Calculated properties

With HSE06, we obtain for Zn4Te3Se (space group Cm) a m_e* of 0.18 m₀.
Calculations on LiAuS (space group Cmcm) with PBEsol yield a m_e* of 0.39 m₀.
Calculations on Pb2CdS2Se (space group P-3m1) with r2SCAN yield a m_e* of 0.26 m₀.
With r2SCAN, we obtain for In2MnSnS4 (space group I-42m) a m_e* of 0.30 m₀.
Calculations on SnB2ZrS3O3 (space group P1) with r2SCAN+rVV10 yield a m_e* of 1.38 m₀.
With PBEsol, we obtain for Al2AsSb (space group P3m1) (remark: doubtful: the gap is so narrow that the bands may be inverted) a m_e* of 0.10 m₀.
With r2SCAN+D3(BJ), we obtain for Sb4SSeTe4 (space group Pm) a m_e* of 0.14 m₀.
Calculations on AgCaCoH6 (space group F-43m) with r2SCAN yield a m_e* of 0.76 m₀.